Calculations on a free-standing (100) film of 6 cation layers cut from monoclinic (P21/c) Hf0.5Zr0.5O2 (Hf and Zr in alternate planes, with 1 HCl taken up on each face per 27 Å² cell) with r2SCAN+rVV10 (remark: the same calculation in HSE06 missed its lab check; sensitive to the arrangement of H; the k-mesh can miss a band edge) yield a bulk-based ionization potential (IP) of the surface with higher E_vac of 8.71 eV and an IP (bulk VBM, lower-vacuum-level side) of 8.68 eV.
With HSE06 on r2SCAN+rVV10 geometries, we obtain for a freestanding HfO2 membrane with (100) faces and 8 cation layers, derived from the tetragonal P42/nmc polymorph (Miller indices based on a 3.6 × 3.6 × 5.2 Å unit cell, relaxed in-plane lattice constants, areas taken before relaxation, unpassivated) (remark: not checked against measurements; the film left that phase as it relaxed, and what it became depends on the search; the k-mesh can miss a band edge) an ionisation potential averaged over the two faces of 7.57 eV, an Eea averaged over the two sides of 1.77 eV and a computed band gap (counting any surface states) of 5.81 eV.
With one-shot HSE06 on r2SCAN+rVV10 orbitals and geometries, we obtain for a free-standing (111) film of 5 cation layers cut from polar orthorhombic (Pca21) ZrO2 (polar axis c, with 1 × (O added as a peroxide) on each face per 46 Å² cell) (remark: not checked against measurements; it may have no barrier to the lower form; only metastable; the k-mesh can miss a band edge) an ionization energy I at the face with positive polarization charge of 5.98 eV, an ionisation energy at the polarisation's negative face of 7.84 eV, an electron affinity of the positive polar surface of 2.59 eV, an electron affinity E_vac − EC on the side with negative bound polarization charge of 4.46 eV and a computed band gap (counting any surface states) of 3.38 eV.